At the DFT-r2SCAN level, Hf-site Na (Na_Hf) in monoclinic hafnia (net magnetization 1 μB (q = -2), 0 μB (q = -3)) (remark: one charge is never the lowest (negative U); from an extrapolated curve; such values missed their lab check) shows a reorganization energy in charge state -2, from the optimized geometry of charge state -3 of 0.95 eV and a dimensionless Huang–Rhys coupling constant S for the defect relaxing in charge state -2 from its charge -3 geometry of 29.
According to DFT-HSE06, a single vacancy paired with Sb on a lattice site (V_Si–Sb_Si) in c-silicon (net magnetization 1 μB (q = 0), 0 μB (q = -1), metastable geometry for q = 0) (remark: the spin is unsure; may be a broken-symmetry spin state; it has rearranged away from the named sites; a lower electronic state was found; such values missed their lab check) has a reorganization energy in charge state 0, from the optimized geometry of charge state -1 of 0.22 eV and a reorganization energy in charge state -1, from the optimized geometry of charge state 0 of 0.51 eV.
According to DFT-HSE06, a Si self-interstitial (Si_i) in 4H-silicon carbide [P63mc, hexagonal] (net magnetization 1 μB (q = -1), 0 μB (q = -2)) (remark: one charge is never the lowest (negative U); such values missed their lab check) has a reorganization energy in charge state -1, from the optimized geometry of charge state -2 of 0.48 eV, a dimensionless Huang–Rhys coupling constant S for the defect relaxing in charge state -1 from its charge -2 geometry of 10, an accepting-mode phonon energy ħΩ for charge state -1, along the -1/-2 configuration coordinate of 42 meV, a reorganization energy in charge state -2, from the optimized geometry of charge state -1 of 0.46 eV, a dimensionless Huang–Rhys coupling constant S for the defect relaxing in charge state -2 from its charge -1 geometry of 9.1 and an accepting-mode phonon energy ħΩ for charge state -2, along the -1/-2 configuration coordinate of 45 meV.
According to DFT-r2SCAN, Ge on N's site in β-Si3N4 [P63/m] (on the N site with 3 Si neighbours at a mean 1.73 Å, net spin 1 μB at charge +2 and 0 μB at charge +1) (remark: one charge is never the lowest (negative U); one charge would lose its carrier to a band; from an extrapolated curve; such values missed their lab check) has a reorganization energy in charge state +2, from the optimized geometry of charge state +1 of 0.61 eV and a dimensionless Huang–Rhys coupling constant S for the defect relaxing in charge state +2 from its charge +1 geometry of 9.7.